{"compound": "*SiCl3 → *SiCl2 + *Cl on TaSi2(10-12) (Si-terminated)", "method": "optB88-vdW//rev-vdW-DF2", "remark": "not checked against measurements", "reaction energy E_rxn, non-interacting separate adsorbates [eV]": -0.20}
{"compound": "unsupported (100) nanosheet comprising 8 cationic layers of orthorhombic Pbcn-Hf0.5Zr0.5O2", "system": "indexing cell: 4.9 × 5.7 × 5.2 Å, cation order: alternating Hf/Zr planes, adsorbates: none", "method": "r²SCAN on r²SCAN+rVV10 geometries", "remark": "not checked against measurements", "surface energy (mean of both faces) [J m⁻²]": 2.0, "energy above the bulk monoclinic (P21/c) polymorph [meV per cation]": 577.9, "parent-crystal ΔE vs. bulk monoclinic (P21/c) [meV per cation]": 107.4, "magnitude of the vacuum potential step across the slab [eV]": 0.00}
{"compound": "stepped silicon (001)-(2×1) surface, rebonded SB edge structure, all other surface sites capped by H", "system": "reaction SiHCl3(g) → SiCl3* + H* (dissociative adsorption) at two neighbouring rebonded atoms at a step's foot (bare Si and bare Si), 4.73 nm² surface cell", "method": "rev-vdW-DF2//r²SCAN+rVV10", "remark": "not checked against measurements", "E_ads before reaction (negative = bound) [eV]": -0.41, "reaction energy relative to the separated reactants [eV]": -2.73}
{"compound": "Si dangling bond bonded to two C atoms and one N atom near the interface between nitrided SiO2 and 4H-SiC(11-20)", "system": "0.6 Å into the 4H-SiC from interface 1, total charge 0, reaction: Si• + HCl → Si-Cl + H", "method": "r²SCAN+rVV10", "remark": "one path at one site in one model; the products have a lower arrangement; not checked against measurements", "E_FS relative to neutral DB + HCl(g) [eV]": 0.01}
{"compound": "Janus 2H MoSSe monolayer (no substrate) with substitutional Se_S", "method": "dielectric-dependent range-separated hybrid r²SCAN", "equilibrium charge state at midgap [e]": 0.00, "only stable charge state [e]": 0.00}
{"compound": "indium zinc oxide (amorphous, 5 In per 1 Zn)", "system": "Zn atom (bonded to 4 O at 1.92 to 2.00 Å), non-defective cell, melt-quench realization 2", "method": "HSE06 on r²SCAN geometries", "remark": "such values missed their lab check; a learned potential made the glass", "⁶⁷Zn quadrupolar coupling constant C_Q [MHz]": -22.0}
{"compound": "amorphous SiO2 with 4.1 F atoms/nm²", "system": "surface Si atom (bonded to 4 O; 2.1 Å below the surface's top heavy atom; one of 2 alike)", "method": "r²SCAN+rVV10", "remark": "one small patch, and a learned potential made the glass; the surface is metastable, as it has a lower form", "shortest Si–O bond length [Å]": 1.61, "maximum bond distance r_max(Si–O) [Å]": 1.63}
{"compound": "indium phosphide", "system": "Ag interstitial, μ_i = μ_i(pure element) for every species", "method": "r²SCAN+rVV10 with HSE06 band edges", "remark": "a lower state may be missing; not checked against measurements", "defect formation energy with E_F halfway between the VBM and CBM [eV]": 1.28, "thermodynamically stable charge state at E_F = E_VBM + E_g/2 [e]": 1}
{"compound": "aluminum arsenide", "system": "Pd substitutional on Al", "method": "G0W0@r²SCAN + r²SCAN relaxation energies", "remark": "less sure for a partly filled d or f shell; not converged with the cell's size; not checked against measurements", "E(0/+1) - E_VBM [eV]": 0.65}
{"compound": "gaseous HfCp(OMe)", "system": "name: (cyclopentadienyl)(methoxo)hafnium", "method": "ωB97M-V without VV10//ωB97X-D3(BJ)", "remark": "spin-contaminated", "total dipole moment [D]": 0.31}
{"compound": "dissociation of adsorbed Ta(NH2)F to adsorbed TaF and NH2 on N-terminated ε-TaN(10-11)", "method": "rev-vdW-DF2", "remark": "this method missed its lab check", "forward activation barrier from the adsorbed reactant [eV]": 0.69}
{"compound": "C14 SrMg2", "space_group": "P63/mmc", "system": "relaxed using the r2SCAN functional", "method": "HSE06 + Boltzmann transport with a constant mean free path", "remark": "not checked against measurements", "three-axis-averaged transverse orbital Δρ/ρ(0) at Bℓ = 100 T nm (ℓ the mean free path) [%]": 5.6, "three-axis-averaged transverse orbital Δρ/ρ(0) at Bℓ = 1000 T nm (ℓ the mean free path) [%]": 100, "longitudinal orbital magnetoresistance Δρ/ρ at Bℓ = 100 T nm, averaged over three axes [%]": 2.3, "longitudinal orbital magnetoresistance Δρ/ρ at Bℓ = 1000 T nm, averaged over three axes [%]": 26}